Simulation summary

[PBEsol ΔSCF on r2SCAN+rVV10 geometries] Si(100)-(2×1), with one Cl on each dimer atom, surface Si atom (bonded to Cl and Si, and to 2 F of the adsorbate; 0.1 Å above the adsorbate-free surface's top heavy atom) beside reacted ClF3 (split into Cl (on Si) and 3 × F (on Si)), coverage 0.85 per nm² (remark: other products may be lower): Si 2p3/2 XPS peak position on a binding-energy scale zeroed at the adsorbate-free surface's vacuum level and calibrated with one measured line = 107.95 eV, binding energy offset of the silicon 2p3/2 photoemission peak from the substrate's own peak = 2.94 eV